Q: What does LAK give for HfSn2ZrS8 (space group C2/m) (remark: doubtful: it includes the strain energy of another functional's geometry)?
A: The formation enthalpy is -1.12 eV per atom.

Q: What does SevenNet-l3i5 (machine-learned potential) give for tetragonal ZnLi2GeTe4 (space group I-42m, #121)?
A: The formation enthalpy is -0.52 eV per atom.

Task: estimate the r2SCAN+D3(BJ) result for monoclinic TiSeTe (space group P2_1/m, #11).
Answer: formation enthalpy -1.06 eV per atom

Task: estimate the HSE06 hybrid DFT result for hexagonal Mg5Cd (space group P-62m, #189) (remark: doubtful: it includes the strain energy of another functional's geometry).
Answer: formation enthalpy -0.04 eV per atom

Q: What does WC give for YbAu2 (space group P6/mmm) (remark: doubtful: it includes the strain energy of another functional's geometry)?
A: The formation enthalpy is -0.69 eV per atom.

Task: estimate the PBEsol+D3(BJ) result for orthorhombic AuCs2As (space group Cmcm, #63) (remark: doubtful: it includes the strain energy of another functional's geometry).
Answer: formation enthalpy -0.47 eV per atom

Q: What does r2SCAN meta-GGA give for tetragonal AlAgGeO4 (space group I-4, #82)?
A: The formation enthalpy is -1.95 eV per atom.

Q: What does r2SCAN meta-GGA give for orthorhombic PtCuRuTa (space group Pmmm, #47)?
A: The formation enthalpy is -0.41 eV per atom.

Q: What does SevenNet-l3i5 (machine-learned potential) give for hexagonal Co2BC (space group P-6m2, #187)?
A: The formation enthalpy is 0.10 eV per atom.

Task: estimate the PET-OMat-S (machine-learned potential) result for trigonal Ni2Ir7 (space group P-31m, #162).
Answer: formation enthalpy 0.04 eV per atom

Q: What does PET-OMat-S (machine-learned potential) give for orthorhombic FeCs2Se2 (space group Ibam, #72)?
A: The formation enthalpy is -0.80 eV per atom.

Q: What does MACE-MPA-0+D3(BJ) (machine-learned potential) give for Ag2ZnGeS2Se2 (space group Fmm2)?
A: The formation enthalpy is -0.34 eV per atom.